| crystal | symmetry | functional | remark | alloy formation enthalpy from the Pmc21 parent compounds Zr$_{2}$CSi and Hf$_{2}$CSi [meV per atom] |
|---|---|---|---|---|
| monoclinic ordered Hf$_{1.5}$Zr$_{0.5}$CSi | Pm | PBE | doubtful: it includes the strain energy of another functional's geometry | -7.773 |